Computed values

| Compound | Space group | Case | Method | Remark | Result |
|---|---|---|---|---|---|
| amorphous oxide of In and Zn in the atomic ratio 5:1 | - | O atom (bonded to 2 In and 1 Zn; 2.84 Å from the defect) at interstitial H (charge +1; as a hydroxyl; nearest metals In at 2.6 Å, In at 2.6 Å, In at 2.6 Å, In at 2.8 Å and In at 3.4 Å) | LAK on r2SCAN geometries | such values missed their lab check; a learned potential made the glass | quadrupole coupling C_Q of ¹⁷O 4.65 MHz |
| single Mg impurity atom in glassy SiOₓ with x = 1.75 | - | charge state +1, EF at midgap, averaged over the lowest-energy site of each cell | PBEsol on r2SCAN geometries | not checked against measurements; the glass is a bond-switching model | solution energy (against bulk Mg) 1.39 eV; solution energy (against a free Mg atom) -0.32 eV |
| chlorine-passivated Si0.5Ge0.5(100)-2×1 surface (one Cl on each dimer atom) | - | Al atom (in C2H6Al; bonded to 2 C, and to 2 Cl of the surface) of reacted AlMe3 (split into C2H6AlCl (with Cl from the slab, on Cl) and CH3 (on Si)), surface coverage 0.82 nm⁻² | HSE06 ΔSCF on r2SCAN+rVV10 geometries | not checked against measurements; one random arrangement of the alloy; other products may be lower | core-level Al 2p3/2 binding-energy shift (relative to Al bonded to 3 C in gaseous AlMe3) -0.38 eV |
| otherwise uncovered (10-10) surface of InN | - | reaction OH* + H* → O* + H2(g) (elimination from an adsorbed fragment; the group's H leaves with the other site's H) at two bonded surface atoms (In-OH and N-H), surface cell area 1.61 nm² | rev-vdW-DF2//r2SCAN+rVV10 | not checked against measurements; the surface rearranged as it relaxed | reaction energy (to the separated products, at the best site found) 4.04 eV |
| Pca2₁ HfO2 with 6.25% Y on cation sites, compensated by vacancies on 1.56% of O sites | - | (111) epitaxial film, biaxial strain of -3%, alloy modelled by one Hf30Y2O63 SQS, spatially uniform switching where the spacer layers turn polar and the polar layers turn into spacers | r2SCAN+rVV10 | - | volume per cation site (at the transition state) 32.84 Å³; computed band gap (at the transition state) 4.09 eV |
| Co(0001) + 19.0 Cl/nm² (adsorbed on the bare surface) | - | removal of one surface atom as Co(g), surface unit cell of 0.63 nm² | RPBE//r2SCAN+rVV10 | not checked against measurements; a lower structure may exist; a rebuilt layer, which a real surface needn't reach; an upper bound; its electronic state is in doubt; may include the layer's own relaxation | removal energy (at the easiest site found, with any ligands taken from the surface) 3.90 eV |
| bismuth cluster (n = 3) on a bare RuO2(110) substrate | - | most stable cluster geometry obtained, surface reaction not included | DFT-PBEsol | the same calculation in r2SCAN+rVV10 missed its lab check; includes a change of the slab's own moment; the slab's magnetism may be an artefact | energy to detach one atom as an isolated adatom 0.56 eV |
| the reaction MoOCl4* + Si* → MoOCl3* + SiCl* on Si-terminated Mo3Si(110) precovered with 8.9 Si per nm² | - | 1.35 nm² cell | RPBE//rev-vdW-DF2 | only an estimate, as no saddle converged; it binds differently on the clean surface; the top lies below the separated reactants or products | energy of the transition state less that on the clean surface, both relative to the gas 0.33 eV |
| InMe3 adsorbed on bare amorphous HfO2 | - | coverage 0.84 per nm², reacted: split into InC2H6 (on O) and CH3 (on Hf), 1 In-C bond opened | ωB97M-V//r2SCAN+rVV10 | not checked against measurements; one small patch, and a learned potential made the glass; other products may be lower | reactive adsorption energy from the gas (negative if exothermic) -2.21 eV |
| V_As–H complex near the pseudomorphic In0.5Ga0.5As/InP(001) interface | - | 0.8 Å from interface 1 on the In0.5Ga0.5As side | DFT-r2SCAN | one site in one model; not checked against measurements | binding energy (positive if bound) relative to a free H atom (charge +1 before and after) 2.04 eV; binding energy (positive if bound) relative to a free H atom (charge 0 before and after) 2.86 eV; binding energy (positive if bound) relative to a free H atom (charge -1 before and after) 2.62 eV; binding energy (positive if bound) relative to a free H atom (charge -2 before and after) 2.68 eV; binding energy (positive if bound) relative to a free H atom (Fermi level at the VBM of In0.5Ga0.5As) 2.42 eV; binding energy (positive if bound) relative to a free H atom (Fermi level at mid-gap of In0.5Ga0.5As) 2.51 eV |
| A-La2O3 | - | Cr_La center, charge -1, spin 2, about C1 symmetry, nucleus: Cr with 4 O at 2.00 to 2.11 Å, part of the defect and with the most spin | DD-PBE0 on HSE06 geometries | not checked against measurements | quadrupole coupling eQVzz/h of ⁵³Cr -19.1 MHz |
| the reaction Ni(CH2CHCH2)2* → Ni(CH2CHCH2)(CH2CCH2)* + H* on Ni-terminated δ-Ni2Si(100) (axes b < a < c) precovered with 8.6 SiCl per nm² | - | 1.05 nm² cell | r2SCAN+rVV10//rev-vdW-DF2 | this method puts whole depositions too far uphill; the surface itself rearranges; the layer rearranges into a lower form than its reference; an adsorbed state may be short-lived; the layer has a lower arrangement that the search missed | reaction energy (each species adsorbed separately) 1.44 eV |
| Ir(CO)3* on CH3C-precovered Ir(111), 6.2 CH3C nm⁻² | - | 1.61 nm² surface supercell | rev-vdW-DF2 | - | net Bader charge on the adsorbate -0.54 e; work function change on adsorption 0.56 eV; highest harmonic wavenumber of the adsorbate 1950 cm-1 |
| bilayer of BiTeCl (Te-Bi-Cl from the bottom) on BiTeCl (Cl-Bi-Te from the bottom) in AcB AcB stacking | - | stacking written from the bottom layer up, anion sites capitalized | HSE06 on r2SCAN+rVV10 geometries | not checked against measurements | computed band gap 1.83 eV |
| a Ge dangling bond (backed by three Ge) near the interface of GeO2 on Ge(001) | - | 0.9 Å into the Ge from interface 1, total charge 0, reaction: Ge-F + H2O → Ge-OH + HF | RPBE | one path at one site in one model; not checked against measurements | reaction energy (final less initial state) 0.12 eV |
| the reactant complex of the gas-phase protolysis Ti(OH)Br3 + H2O → Ti(OH)2Br2 + HBr | - | singlet | ωB97X-D3(BJ) | - | H-Br distance (bond that the reaction forms) 2.61 Å; H-Br Mayer bond order (bond that the reaction forms) 0.03 |
| anatase TiO2 | - | Mn_Ti center, charge +1, spin 2, about Cs symmetry, nucleus: O with 1 Mn at 1.90 Å and 2 Ti at 1.94 to 1.99 Å, 1.9 Å from the atom with the most spin | r2SCAN on HSE06 geometries | a lower, rearranged state exists; a state with opposed spins is lower; the ground state is unsure; in a test radical the isotropic part was over 25% off the all-electron value | isotropic ¹⁷O hyperfine coupling a -1.18 MHz; axial ¹⁷O hyperfine coupling b (A∥ = a + 2b) -2.52 MHz |
| reconstructed amorphous InGaZnO4 with OH | - | recoil ejection of OH from the surface, 1.16 nm² cell, 0 K, initial velocity along the outward normal given to the whole OH unit, which is anchored by 2 O-Zn bonds and whose O sits 0.61 Å below the top atom | HSE06 on r2SCAN geometries | not checked against measurements; a learned potential made the glass | frozen-atom removal energy (to take neutral OH far away with every atom frozen) 4.84 eV |
| layer of (001)-oriented m-HfO2 with an amorphous SiO2 underlayer | - | O vacancy (charge -1; spin moment 1 μB; 2.5 Å into the monoclinic HfO2 from the interface; nearest its centre are Hf at 1.9 Å, Hf at 2.1 Å and Hf at 2.2 Å) in a stack | PBEsol on HSE06 geometries | atoms' shifts narrowly missed their lab check; one small model of the interface | initial-state O 1s binding-energy shift caused by the defect (one atom 3.5 Å from the defect's centre) -0.27 eV; initial-state O 1s binding-energy shift caused by the defect (one atom 3.7 Å from the defect's centre, the lower in value of 2 sorts there) -0.36 eV; initial-state O 1s binding-energy shift caused by the defect (one atom 3.7 Å from the defect's centre, the higher in value of 2 sorts there) -0.25 eV; initial-state O 1s binding-energy shift caused by the defect (one atom 3.8 Å from the defect's centre) -0.27 eV |
| (101) surface of α-cristobalite SiO2 with 4.9 Q³ silanols/nm² | - | band of the Hf-O stretch of OH bonded to Ga and Hf (mixed with the skeletal bend at Ga bonded to two C and two O; one mode per cell) at the reacting site after the step Hf-O-H* + GaMe3 → Hf-O-GaMe2* + CH4 (earlier: HfCl4 binds at O-H and loses Cl as HCl, then H2O replaces the grafted group's Cl with OH, releasing HCl (three times)), 1.6 nm² supercell | r2SCAN+rVV10 | such values missed their lab check in r2SCAN+rVV10; the product may have lower forms | harmonic wavenumber 552 cm-1 |
| amorphous In-Ga-Zn oxide (In:Ga:Zn = 2:1:3) | - | H atom (neighbours Zn at 1.66 Å (which has 2 O), In at 1.79 Å (5 O); nearest O at 2.62 and 2.64 Å) at an O vacancy with one H 3.0 Å away (charge 0; as H on metal; the missing O was bonded to 2 In and 2 Zn; the metals nearest to the vacant site are In at 1.8 Å, Zn at 2.1 Å, Zn at 2.1 Å, Zn at 2.5 Å and Zn at 3.4 Å) | LAK on r2SCAN geometries | a learned potential made the glass; the structure isn't a minimum in HSE06; this form is never the stable one in HSE06 | net s spin on the atom (in its PAW sphere) 0.005 electrons |
| 4H-SiC | P63mc | Bi on Si's site, 4H polytype, hexagonal (h) Si site, charge +1 | PBEsol (partly with r2SCAN force constants) + T-matrix | not checked against measurements; the defect's scattering is probably a little low; a charged defect's resonance can depend on the cell's size; from a small supercell, whose images affect the defect strongly | lowest resonant phonon-scattering frequency (sharp or broad, from the scattering phase shifts) 3.4 THz |
| TiC | Fm-3m | dissolved Y, rich limits set by the pure elements or spontaneous vacancies, ignoring other compounds | optB86b-vdW on r2SCAN geometries | the same calculation in r2SCAN missed its lab check; this route is in doubt | equilibrium activation energy of diffusion by Ti vacancies, from its most stable site (Ti-rich) 9.55 eV; equilibrium activation energy of diffusion by Ti vacancies, from its most stable site (C-rich) 8.69 eV |
| amorphous In-Ga oxide (In:Ga = 2:1) | - | 13 O atoms (those within 4 Å of the defect) at interstitial H (charge -1; as H on metal; nearest metals In at 2.0 Å, In at 2.0 Å, Ga at 3.0 Å, Ga at 3.2 Å and In at 3.5 Å) | DFT-r2SCAN | not checked against measurements; a learned potential made the glass; usually not the lowest form at this charge; includes a lasting rearrangement of the glass; without the cell's charged background, about 0.2 eV higher per unit of positive charge | mean initial-state O 1s binding-energy shift (relative to the same atoms without the defect) -0.03 eV |
| cubic ZnS | - | Au_Zn center, overall spin moment 2 μB when the defect charge is +1, 1 μB when it is 0 | DFT-r2SCAN | such barriers missed their lab check, and real ones can be far lower | classical capture barrier from the configuration-coordinate curves (hole capture at charge 0) 0.01 eV |
| SiMe3(NMe2) adsorbed on AlN(0001), with three F for every four top Al atoms | - | adsorbed as the whole molecule, 1.00 per square nanometre | r2SCAN+rVV10 | the slab has an unscreened polarization field; a bond of the surface opens | shortest bond from adsorbate C to surface Al 2.29 Å; shortest bond from adsorbate N to surface Al 2.08 Å; largest change in Si-N bond length on adsorption 0.172 Å; largest change in C-N bond length on adsorption 0.069 Å; largest change in Si-C bond length on adsorption -0.024 Å |
| In-Ga-Zn oxide (amorphous, 1:3:6 metal atomic ratio) | - | O atom (bonded to 1 Ga and 2 Zn at 1.84 to 1.94 Å), defect-free, melt-quenched sample 7 | r2SCAN with semicore states | such values missed their lab check; a learned potential made the glass | quadrupole coupling C_Q of ¹⁷O 3.17 MHz |
| Si-Cl bond scission by HF in the halogen-etched Si model cluster Si(SiH3)3-Cl in water | - | no extra explicit waters, [etchant] = 1 mol/L, direct path with no adduct formed | LC-ωPBE-D3(BJ)/SMD//B3LYP-D4 | this method missed its lab check; the change with temperature is unreliable | log10 of the Eyring rate per bond in s⁻¹ (80 °C, 1 mol/L of etchant) -12.7 |
| aqueous conversion of [Mn(NO3)2(H2O)4] (pentagonal bipyramidal, sextet, ligand bound by 3 O) to [Mn(NO3)2(H2O)2] (octahedral, sextet, ligand bound by 4 O) | - | balanced by liquid water; ligand, in any protonation state: nitrate | r2SCAN-D4/SMD//B3LYP-D4 with no outer waters | not checked against measurements | standard Gibbs energy change at 25 °C 11.0 kJ/mol |
| F⁻-induced Si–O bond scission in the SiO2 model cluster SiF3-OSiH3 in water | - | 4 additional explicit H₂O, etchant at 1 mol L⁻¹, associative reaction path | LC-ωPBE-D3(BJ)/SMD//B3LYP-D4 | this method missed its lab check; no saddle was found, so a constrained structure stands in for it | Gibbs energy of the first transition state relative to the separated reactants (Si-F forms, 25 °C) 27.8 kJ/mol |
| ZnO | - | S_O-N_O complex, charge 0, spin 1/2, about Cs symmetry, nucleus: Zn with 3 O at 1.96 Å and 1 S at 2.29 Å, 5.22 Å from the atom with the most spin | r2SCAN on HSE06 geometries | - | quadrupole coupling eQVzz/h of ⁶⁷Zn 13.7 MHz; net spin on the atom (in its Voronoi cell) 0.015 electrons |
| ZrSi2 | No. 63 | La_Si center, most favorable crystallographically distinct site | optB86b-vdW on r2SCAN geometries | not checked against measurements | solution energy (against bulk La and bulk Si) 3.35 eV |